{"formula": "SrB3F12", "sg": "P6_3/m", "xc": "r²SCAN", "calculated Eg (insulating spin channel) [eV]": 9.79}
{"formula": "LaMn5Ge3", "sg": "Cmcm", "xc": "r²SCAN", "dNN(Mn–Ge) [Å]": 2.48, "Mn–Mn nearest-neighbor distance [Å]": 2.59, "dNN(La–Ge) [Å]": 3.16}
{"formula": "Cu10LaBa", "sg": "Pmmm", "xc": "r²SCAN", "Ba 5p electron count per atom (filled states)": 6.0, "occupied Ba 5p band centre relative to EF [eV]": -13.56, "La 5d electron count per atom (filled states)": 2.5, "occupied La 5d band centre relative to EF [eV]": -2.79, "La 4f electron count per atom (filled states)": 0.2, "occupied La 4f band centre relative to EF [eV]": -2.58}
{"formula": "La4SbSe3", "sg": "I4/mmm", "xc": "r²SCAN+rVV10", "formation energy from the elements [eV atom⁻¹]": -2.07}
{"formula": "LaCdSnH", "sg": "P4/nmm", "xc": "HSE06", "calculated energy band gap [eV]": 0.00}
{"formula": "Al3Pt2Ca", "sg": "C2/m", "xc": "r²SCAN", "(ρλ)_max (worst transport axis) [×10⁻¹⁶ Ω m²]": 31.0}
{"formula": "IrMnKO6", "sg": "P312", "xc": "r²SCAN", "dNN(Mn–O) [Å]": 1.87, "dNN(Ir–O) [Å]": 1.89, "dNN(K–O) [Å]": 2.74}
{"formula": "Al5Zn2Hf", "sg": "C2/m", "xc": "r²SCAN", "calculated E_gap with SO coupling [eV]": 0.00}